Calculated properties

When tetragonal Li₆Si₂O₇ (space group P4̄2₁m, #113) is calculated with r2SCAN meta-GGA, the formation energy per atom is -2.61 eV/atom.

When AgTaF9 (space group P1) is calculated with r²SCAN+rVV10, the theoretical lowest direct bandgap is 1.27 eV.

We ran BEEF-vdW against the same mixture on monoclinic Ra(N₃)₂ (space group C2/m, #12) (compare: mixture) and found that its reaction energy for formation from competing phases with the BEEF-vdW functional is 96 meV per atom.

We ran r²SCAN+rVV10 on triclinic La₃CO₂I₃ (space group P1̄, #2) and found that its volume per atom is 27.5 Å³/atom.

When trigonal ZnCoS₂ (space group P3m1, #156) is calculated with r²SCAN+rVV10, the mass density is 4.19 g/cm^3, the E_compound − E_competing phases is 30 meV per atom and the energy of cohesion is 3.91 eV/atom.

We ran r2SCAN meta-GGA on tetragonal NaCaSi₄ (space group I4̄m2, #119) and found that its theoretical band-gap energy is 0.00 eV.

We ran r²SCAN+rVV10 on KAgPdBr6 (space group R3) and found that its volume per atom is 29.1 Å³/atom.

When orthorhombic BiI₃ (space group Cmcm, #63) is calculated with DFT (PBE), the net magnetic moment μ is 0.00 μB per atom.

When monoclinic RbHP₂O₆ (space group Cc, #9) is calculated with r2SCAN meta-GGA, the incompressibility is 196 GPa.

We ran r²SCAN+U on AlCr3O6 (space group C2) and found that its net magnetic moment μ is 0.00 μB per atom.

We ran r2SCAN meta-GGA on monoclinic Y₄Co₂Zn₃ (space group P2/m, #10) and found that its formation energy per atom is -0.24 eV/atom.

When layered perovskite Ag₂La₂Ti₃O₁₀ is calculated with DFT (PBE), the mass density is 6.08 g/cm^3, the E_compound − E_competing phases is 69 meV per atom and the energy of cohesion is 6.21 eV/atom.

When trigonal Zn₂Ru(CN)₆ (space group P3̄1m, #162) is calculated with r2SCAN meta-GGA, the formation energy per atom is 0.12 eV/atom.

We ran DFT (PBE) on CsCrI3 (space group C2/c) and found that its mass density is 4.44 g/cm^3, its E_compound − E_competing phases is 58 meV per atom and its energy of cohesion is 2.57 eV/atom.

When Sm5Mg4N7S4 (space group P4/mmm) is calculated with r²SCAN+rVV10, the volume per atom is 16.9 Å³/atom.

When hexagonal BaPb₂F₆ (space group P6̄2m, #189) is calculated with HSEsol, the formation energy per atom is -2.90 eV/atom.